Calculated properties

compound  symmetry  system  method  remark  result
2×2 adatom structure of clean Si(111)  -  reaction Sb(CH3)3(g) → Sb(CH3)2* + CH3* (dissociative adsorption; Sb(CH3)2 goes to the Si rest atom and CH3 to the Si adatom) at an adatom and the nearest rest atom (bare Si and bare Si), 1.54 nm² supercell  transition-state theory on r2SCAN+rVV10  this method missed its lab check on barriers; a spin crossing wasn't calculated; the path was followed in a higher electronic state; the surface has already gained unpaired spins  log10 of the rate constant of crossing the barrier in s⁻¹ (from the adsorbed state, 400 °C) 5.4; log10 of the rate constant of crossing the barrier in s⁻¹ (from the adsorbed state, 600 °C) 7.2; log10 of the rate constant of crossing the barrier in s⁻¹ (from the adsorbed state, 800 °C) 8.3; log10 of the rate constant of crossing the barrier in s⁻¹ (from the adsorbed state, 1000 °C) 9.0
clean m-HfO2(001)  -  surface O atom (bonded to 2 Hf, and to Si of the adsorbate; 0.1 Å above the adsorbate-free surface's top heavy atom) beside intact adsorbed Si2H6, θ = 0.95 nm⁻²  r2SCAN on r2SCAN+rVV10 geometries  the surface is metastable, as it has a lower form; at best metastable, as a reacted form is lower; a bond of the surface opens  Bader charge of O (ground state) -1.48 e; Bader charge of O (with the core hole, counting its charge) -0.89 e
low-density a-InGaZnO4 (5.53 g/cm³) with interstitial O  -  at a site where it rests at charge 0 as a peroxide ion, with O bonded to Zn at 2.00 Å, Ga at 2.05 Å, In at 2.38 Å, and O bonded to Zn at 1.97 Å, Zn at 2.11 Å, Fermi level at the conduction band minimum, against ½O2  HISS  a learned potential made the glass; not checked against measurements, and a related check on crystals missed; one site in one model; includes a lasting rearrangement of the glass  formation energy (charge -2) -2.16 eV
SiO2 on Si(001) (model 2)  -  Si dangling bond (backed by three Si, a model of the Pb1 centre) near the interface, 1.1 Å into the Si from interface 2, total charge 0, reaction: Si• + HF → Si-F + H  r2SCAN + harmonic transition-state theory  one path at one site in one model; the released atom ends up bonded, not free; an end point may not be fully relaxed; only H's modes are counted; no tunnelling; not checked against measurements  kinetic isotope effect on the forward rate, hydrogen over deuterium (at 125 °C) 5.3; kinetic isotope effect on the forward rate, hydrogen over deuterium (at 400 °C) 2.8
unsupported 6-cation-layer (100) slab cleaved from ferroelectric o-ZrO2 (Pca21)  -  Mg-doped in the outermost cation plane, 1 Zr replaced and 1 O removed per 1×2 cell of 51 Å², no adsorbates, polar axis c  r2SCAN on r2SCAN+rVV10 geometries  the same calculation in r2SCAN+rVV10 missed its lab check; the doped film is only metastable; the doped film is only metastable with the dopants in the middle; includes a rearrangement of a face with the dopants in the middle  segregation energy from the film's middle (negative if favorable) -1.201 eV per Mg
0.5 ML O(3-fold hollow)/W(110)-(2×1)  -  Mo atom (in ClMoO2; bonded to 2 O and Cl, and to O and W of the surface) of the adsorbed product of the step MoO2Cl2 → MoO2Cl* + Cl*, θ = 0.88 nm⁻²  r2SCAN+rVV10  the product may have lower forms  shortest bond length Mo-O 1.77 Å; longest bond length Mo-O 1.82 Å; bond length Mo-Cl 2.28 Å; bond length Mo-O (to the surface) 2.20 Å; bond length Mo-W (to the surface) 2.59 Å; height above the adsorbate-free surface's top heavy atom 1.1 Å
zincblende gallium(III) phosphide  -  H_i defect, net magnetization 1 μB (q = 0), 0 μB (q = -1), metastable geometry for q = -1  hybrid DFT (HSE06)  one charge is never the lowest (negative U); such barriers missed their lab check, and real ones can be far lower  Marcus capture barrier (electron capture at charge 0) 0.13 eV; Marcus capture barrier (hole capture at charge -1) 1.73 eV
gaseous BF3(thf)  -  name: trifluoro(tetrahydrofuran)boron  G0W0@ωB97X-D3(BJ)//ωB97X-D3(BJ)  -  binding energy of occupied level 7 (counted from the highest, with levels of like energy grouped) 14.9 eV; binding energy of occupied level 8 (counted from the highest, with levels of like energy grouped) 15.4 eV; binding energy of occupied level 9 (counted from the highest, with levels of like energy grouped) 16.0 eV; binding energy of occupied level 10 (counted from the highest, with levels of like energy grouped) 16.3 eV; binding energy of occupied level 11 (counted from the highest, with levels of like energy grouped) 16.6 eV; binding energy of occupied level 12 (counted from the highest, with levels of like energy grouped) 17.6 eV
unsupported 2-cation-layer Hf0.5Zr0.5O2 (001) slab cleaved from the tetragonal P42/nmc phase  -  Miller indices referred to a 3.6 × 3.6 × 5.2 Å cell, alternating Hf and Zr planes, 2 H2O adsorbed per 26 Å² cell on each surface  LDA on r2SCAN+rVV10 geometries  the same calculation in r2SCAN+rVV10 missed its lab check; it may have no barrier to the lower form; only metastable  surface energy (mean of both faces, relative to the crystal and free H2O at 0 K) -0.49 J/m²
molybdenum substituted for silicon at the (112)[1-10] symmetrical tilt grain boundary in C11b-structured WSi2  -  most open Si substitutional site, solute coverage 1/0.82 nm⁻²  DFT (r2SCAN)  not checked against measurements  segregation energy from a substitutional site in bulk WSi2 (negative if bound) -1.21 eV
SiO2 (amorphous, surface OH: 4.1 nm⁻²)  -  band of the torsion of OH bonded to Si (one mode per cell) at the reacting site before the step O-H* + O-Ru(EtCp)* → (O)2Ru* + EtCpH (earlier: Ru(EtCp)(dmpd) binds at O-H and loses dmpd as Hdmpd; dmpd = 2,4-dimethylpentadienyl), 1.5 nm² surface cell  r2SCAN+rVV10  such values missed their lab check in r2SCAN+rVV10; one small patch, and a learned potential made the glass  harmonic wavenumber 941 cm-1; harmonic wavenumber with D in place of H 679 cm-1
amorphous In-Zn oxide (In:Zn = 1:3)  -  O atom (neighbours Zn at 1.88 Å (which has 3 O), Zn at 1.95 Å (4 O), Zn at 1.99 Å (4 O), Zn at 2.00 Å (4 O); 3.8 Å from the defect) at an O vacancy with one H 3.4 Å away (charge -1; as H on metal; the missing O was bonded to 3 In and 1 Zn; the metals nearest to the vacant site are In at 1.7 Å, Zn at 2.0 Å, Zn at 2.2 Å, Zn at 2.7 Å and Zn at 3.0 Å)  LAK on r2SCAN geometries  such values missed their lab check; a learned potential made the glass; it may ionize in a larger cell; metals trap two of the electrons, and in HSE06 such forms are almost never as stable as charge +1  quadrupole coupling C_Q of ¹⁷O 3.29 MHz; field-gradient asymmetry η 0.18
a-In–Ga–Zn–O with cation ratio In:Ga:Zn = 4:1:1  -  O atom (neighbours In at 2.09 Å (which has 4 O), In at 2.14 Å (5 O), In at 2.19 Å (5 O), In at 2.29 Å (6 O); 2.28 Å from the defect) at an O vacancy (charge +2; the missing O was bonded to 4 In; nearest metals In at 2.2 Å, In at 2.4 Å, In at 2.5 Å, In at 2.7 Å and In at 3.6 Å), broadened by 1 eV, energy scale aligned to the experimental peak of ZnO  r2SCAN with half a core hole  such values missed their lab check; a learned potential made the glass  onset of the O K-edge absorption (where the cross-section reaches 0.25 Mb) 531.66 eV; centroid of the O K-edge absorption (over 528 to 548 eV) 538.42 eV; peak energy of the O K-edge absorption (1st of 2 peaks) 533.7 eV; peak energy of the O K-edge absorption (2nd of 2 peaks) 539.7 eV
the reaction Ir(C2H4)2(acac)* → Ir(C2H4)2* + acac* on Ir(211) precovered with 7.7 O per nm²  -  1.82 nm² cell, acac: acetylacetonate  RPBE//rev-vdW-DF2  the barrier may be too high, as the path starts above the reactants' lowest state; only an estimate, as no saddle converged  energy of the transition state relative to the gas-phase reactant 2.91 eV; energy of the transition state less that on the clean surface, both relative to the gas 3.63 eV
non-crystalline Ga-Zn oxide of metal composition Ga:Zn = 1:2  -  Zn atom (neighbours O at 1.79, 1.84 and 1.98 Å; nearest metal Zn at 2.79 Å; 2.36 Å from the defect) at an O vacancy (charge +2; the missing O was bonded to 4 Zn; nearest metals Zn at 2.4 Å, Zn at 2.5 Å, Zn at 2.7 Å, Zn at 2.8 Å and Zn at 3.2 Å)  HSE06 ΔSCF on r2SCAN geometries  not checked against measurements; a learned potential made the glass; without the cell's charged background, about 0.2 eV higher per unit of positive charge  core-level Zn 2p binding-energy shift (relative to its element's mean in the defect-free film) 0.95 eV
cyclo[C(CH)CHCHCHCH]* + * → cyclo[C(C)CHCHCHCH]* + H* over Rh(100)  -  -  r2SCAN+rVV10//rev-vdW-DF2  not checked against measurements  reaction energy (each species adsorbed separately) -0.17 eV
the reaction Si2H6* → 2 SiH3* on Si-terminated CoSi2(111) precovered with 0.7 iPr-dad per nm²  -  1.49 nm² cell, iPr-dad: 1,4-diisopropyl-1,4-diazabutadiene  RPBE//rev-vdW-DF2  not checked against measurements  reaction energy (each species adsorbed separately) -1.31 eV
zincblende indium(III) antimonide  #216  Au_In defect  r2SCAN+rVV10  -  Bader charge of the Au atom (defect charge -1) -0.57 e; Bader charge of the Au atom (defect charge -2) -0.59 e
monoclinic zirconium dioxide  #14  Nb_Zr-Ge_Zr, lowest-energy configuration for each charge state  hybrid DFT (HSE06)  not checked against measurements  lowest principal value of the elastic dipole (positive if it expands the crystal) (charge -1, Fermi level at the valence band top) 1.3 eV; middle principal value of the elastic dipole (positive if it expands the crystal) (charge -1, Fermi level at the valence band top) 4.8 eV; highest principal value of the elastic dipole (positive if it expands the crystal) (charge -1, Fermi level at the valence band top) 6.8 eV
third transition state in the aqueous cleavage of the Si-Si bond of SiF3-Si(SiH3)(GeH3)2 (a cluster model of SiGe) by OH⁻  -  3 further explicit waters, etchant at 1 mol/L, associative path; at this point: H transfer  ωB97M-V/SMD//B3LYP-D4  -  intrinsic atomic orbital charge on the central Si 2.09 e; intrinsic atomic orbital charge on the leaving Si -0.42 e
Ge-Si bond oxidation by H2O2 + HCl in water (SiGe, cluster model Ge(SiH3)3-SiH3)  -  microsolvated by 3 additional waters, 1 M etchant with its components preassociated, oxidation in a single step  r2SCAN-D4/SMD//B3LYP-D4  this method missed its lab check; ωB97M-V's barriers for Ge and SiGe are far above those from measured etch rates  Gibbs energy barrier at 25 °C (largest rise from the reactants or any minimum reached first) 86.2 kJ/mol; log10 of the Eyring rate per bond in s⁻¹ (25 °C, 1 mol/L of preassociated etchant) -2.3
GaN(10-10), with one F on each top Ga and one H on each top N  -  etch step *GaF + *NH + HF(g) + H2O(g) → *GaF-F + *NH-H + H2O(g) (HF splitting its H-F bond over GaF and NH, with H2O as the proton's relay), 0.99 nm² cell  r2SCAN+rVV10  the saddle covers only a later part of the step; charges from the smooth valence density  Bader charge of the reacting Ga atom at the transition state 1.84 e; Bader charge of the reacting N atom at the transition state -1.57 e; Bader charge of the reacting F atom at the transition state -0.78 e; Bader charge of the reacting O atom at the transition state -1.28 e
polar Pca2₁ Hf0.5Zr0.5O2 with cation-site fractions of 12.5% Y and 6.25% Mo  -  fully relaxed, one Hf13Zr13Y4Mo2O64 special quasirandom structure (SQS), single-domain, x_1 along the long axis and x_3 along P, with P referenced to fluorite  r2SCAN+rVV10  not checked against measurements  elastic constant C44 81 GPa; elastic constant C55 72 GPa; elastic constant C66 110 GPa
sphalerite (zinc sulphide)  -  H_i defect, chemical potentials referenced to the elemental phases  r2SCAN with HSE06 band edges  not checked against measurements  formation energy with Fermi level in mid gap 1.43 eV; most stable charge with Fermi level in mid gap 1 e
a-In–Ga–Zn–O with cation ratio In:Ga:Zn = 1:3:6  -  O atom (neighbours Ga at 1.84 Å (which has 4 O), Ga at 1.90 Å (4 O), Zn at 2.00 Å (4 O); 2.46 Å from the defect) at an O vacancy with one H 2.4 Å away (charge 0; as H on metal; the missing O was bonded to 1 Ga and 2 Zn; the metals nearest to the vacant site are Zn at 1.6 Å, Ga at 1.8 Å, Ga at 2.7 Å, Zn at 2.9 Å and Zn at 3.4 Å)  LAK on r2SCAN geometries  not checked against measurements; a learned potential made the glass; this form is never the stable one in HSE06  isotropic ¹⁷O hyperfine coupling -34.3 MHz; principal ¹⁷O hyperfine value (smallest in size) -26.5 MHz; principal ¹⁷O hyperfine value (middle in size) -26.7 MHz; principal ¹⁷O hyperfine value (largest in size) -49.7 MHz
α-Al2O3  R-3c  Ca on Al's site next to Zr on Al's site, charge +1, spin 1/2, about C1 symmetry, nucleus: Zr with 6 O at 2.01 to 2.09 Å, part of the defect, 5.37 Å from the atom with the most spin  r2SCAN on HSE06 geometries  the isotropic part is numerically unsure by about 3 MHz; the isotropic part lacks core polarization; in a test radical the isotropic part was over 25% off the all-electron value  isotropic ⁹¹Zr hyperfine coupling a 0.19 MHz
ZrB2 (zirconium diboride)  #191  Be_Zr defect, Δμi ≤ 0 and vacancy E_f ≥ 0 as the only bounds on the rich limits, no limits from other compounds  RPBE on r2SCAN geometries  not checked against measurements; may not be converged with the cell's size  solution energy (Zr-rich, Be from bulk Be) 4.25 eV; solution energy (B-rich, Be from bulk Be) 1.26 eV
Al2O3 on (0001)-oriented Al0.25Ga0.75N  -  Al atom (bonded to 4 O at 1.74 to 1.85 Å; 3.3 Å from the defect's centre; 4.8 Å into the amorphous Al2O3 from the interface at the Ga face (0001) of Al0.25Ga0.75N) at interstitial H (charge +1; 4.9 Å into the amorphous Al2O3 from the interface at the N face (000-1) of Al0.25Ga0.75N) in a stack  hybrid DFT (HSE06)  one small model of the interface; the glass has partly ordered  intrinsic-atomic-orbital (IAO) charge of Al (ground state) 1.37 e
aqueous-phase scission of the tantalum–oxygen bond in TaO(OH)2-OTaO(OH)2 (a molecular model for Ta2O5) by the OH⁻ ion  -  1 M etchant, +3 explicit H2O, hydrolytic cleavage  r2SCAN-D4/SMD//B3LYP-D4  this method missed its lab check; the metal has fewer neighbors than in many solids, so may react far more easily than its film; the metal may hold too few waters; ωB97M-V's barriers on metals are below measured ones; forms with a further bridge, which can be much lower, were left out  Gibbs energy barrier at 25 °C (largest rise from the reactants or any minimum reached first) 49.9 kJ/mol; log10 of the Eyring rate per bond in s⁻¹ (25 °C, 1 mol/L of etchant) 4.1
Si at the coincidence interface between Ru(0001) and bilayer graphene  -  1 solute atom/0.82 nm², supercell matching 13:16 surface cells, rotation θ = 13.9°, ε(graphene) = -1%, -1%  r2SCAN+rVV10  the same calculation in r2SCAN missed its lab check; an idealized interface, with no sites tried inside the graphene  Rice-Wang change in the work of separation per solute atom (negative if embrittling) (solute on the Ru fracture surface) -0.13 eV; change in the work of separation per area (solute on the Ru fracture surface) -0.03 J/m²
gas-phase dissociative ionization e⁻ + Ti(GeH3)(NMe2)3 → Ti(NMe2)3 + GeH3⁺ + 2 e⁻  -  -  r2SCAN-D4//ωB97X-D3(BJ)  not checked against measurements  thermochemical threshold energy at 0 K 10.70 eV
4H-silicon carbide  #186  Mg_Si-Ge_Si, hk configuration on Si sites, total magnetic moment 3 μ_B for q = +1 and 2 μ_B for q = 0  DFT (r2SCAN)  the pair isn't bound at some charges; such energies were too low in their lab check  vertical emission energy if radiative (electron capture at charge +1) 2.38 eV; vertical photoionization energy (hole release from charge +1) 0.23 eV